| Crystal | Case | Functional | Remark | C_Q(⁷¹Ga) [MHz] |
|---|---|---|---|---|
| amorphous InGaZnO4 (cooled at 270 K/ps) | Ga atom (bonded to 4 O; 2.80 Å from the defect) at interstitial H (charge -1; as a hydroxyl; nearest metals Ga at 2.5 Å, Ga at 2.6 Å, Zn at 2.6 Å, Ga at 2.8 Å and Zn at 2.9 Å) | HSE06 on r²SCAN geometries | such values missed their lab check; a learned potential made the glass; it may ionize in a larger cell; metals trap two of the electrons, and in HSE06 such forms are almost never as stable as charge +1 | -19.0 |